monoclinic ordered Hf0.5Ti0.5Si2 (P2_1/m), neutral hafnium on the titanium site, periodic cell with 24 atoms by PBEsol → average DOS within approximately ±0.4 eV of the Fermi level 0.256 states/eV per atom
(110) cubic CuPd2Li surface (Fm-3m), thickness t = 10.6 Å by LDA (remark: doubtful: it includes the strain energy of another functional's geometry) → surface energy σ 1.57 J m-2
A15 PtNb3 (Pm-3n) by PBE (remark: doubtful: the average over energy may be far from the value at the Fermi level itself, and can even change the other way) → average DOS within approximately ±0.4 eV of the Fermi level 1.031 states/eV per atom
cubic ordered ThAs0.25P0.75 (Im-3m), germanium substituting for arsenic, 1/4 substitution by r2SCAN → substitutional energy 1.54 eV
AlTa, slab model of the (110) surface, ~12 Å thick ({100} of the parent cubic lattice), outermost Al replaced by In by LDA → average DOS within approximately ±0.2 eV of the Fermi level 0.523 states/eV per atom
rhombohedral zinc germanium nitride (ZnGeN2) (R3m), (11-20) face, thickness t = 9.7 Å by PBEsol → ionization energy 5.40 eV
(100) alpha-cristobalite silica surface (P4_32_12), thickness t = 7.6 Å by PBEsol → conduction band minimum below the vacuum level 2.42 eV [experiment: SiO2 (phase not stated): electron affinity 0.9 eV]
orthorhombic Ta3Ge2Si4 (C222) by PET-OMat-S (machine-learned potential) → formation energy per atom -0.37 eV atom⁻¹
VSi3C4 (P3m1), N substituting for C (site 4 of 4), 1 in 16 by BLYP (remark: doubtful: it includes the strain energy of another functional's geometry) → substitutional energy -0.79 eV
(100) monoclinic ordered Hf0.5Ti0.5O2 surface (C2), thickness t = 4.8 Å by HSE06 → calculated electronic band gap 5.56 eV [experiment: Hf0.5Ti0.5O2 (orthorhombic, Pbcn): optical gap 3.42 eV (film, as deposited, indirect allowed transition, XPS Hf:Ti 0.48:0.52, optical absorption)]
rhombohedral InScO3 (R32), neutral scandium on the indium site, 40-atom supercell, elemental reference states by LDA (remark: doubtful: it includes the strain energy of another functional's geometry) → formation energy E_f -5.26 eV
cubic diamond (carbon), (111) face, 12.3-Å-thick slab passivated with hydrogen by PBEsol → conduction band minimum below the vacuum level 0.80 eV
InAl2GaO6 (Cm) by PBE+D3(BJ) → average electron effective mass 0.29 m_e
(010) orthorhombic ordered W0.25Mo0.75 surface (Cmmm), thickness t = 4.5 Å by PBE → WF 4.40 eV
(110) cubic indium nitride surface, thickness t = 8.8 Å by PBEsol → calculated smallest direct gap 0.520 eV [experiment: bulk InN (zincblende, F-43m): band gap 0.61 eV (direct)]
rhombohedral ordered InTe0.5Se0.5 (R3m), 2D slab, 1L by PBE+D3(BJ) → formation energy per atom -0.29 eV atom⁻¹
hexagonal ScH2Cl (P6/mmm) by LDA → average DOS within approximately ±0.2 eV of the Fermi level 0.101 states/eV per atom
monoclinic SnVSe4 (P2/m), 2D slab, 1L by PBE+D3(BJ) → average DOS within approximately ±0.2 eV of the Fermi level 0.515 states/eV per atom, spin polarization near the Fermi level 66.51 %, maximum site-projected spin moment 1.097 μB
(110) B2 MnV surface, thickness t = 6.0 Å by revPBE (remark: doubtful) → average DOS within approximately ±0.2 eV of the Fermi level 1.137 states/eV per atom
beta-MgCl2 (P-3m1), sheet, 2 layers by rVV10 → conduction band minimum below the vacuum level 2.51 eV
2H-SnS2 (P-3m1), sheet, 2 layers by PBEsol+D3(BJ) → conduction band minimum below the vacuum level 5.17 eV [experiment: SnS2 (P-3m1): electron affinity 4.24 eV]
monoclinic MoW2Si5Ge (C2) by PET-MAD-S 1.6 (machine-learned potential) → shear modulus (VRH average) 148.9 GPa, polycrystalline Young's modulus (Hill) 355.6 GPa, maximum phonon frequency at Γ (simulation cell) 411.5 cm-1, E_mix (ref. W2MoSi6 and W2MoGe6, both C222) 13.06 meV per atom
trigonal ordered Mg0.5Zn0.5Se (P3m1), neutral magnesium vacancy defect, periodic cell with 36 atoms by PBEsol (remark: doubtful: the moment doesn't fit the electron count, so bands are partly filled on this k-mesh) → M_tot per cell 1.248 μB, maximum site-projected spin moment 0.164 μB
tetragonal Rh2LiSi2 (P4/mbm), indium substituting for silicon, 1/12 substitution by PBE → average DOS within approximately ±0.4 eV of the Fermi level 0.266 states/eV per atom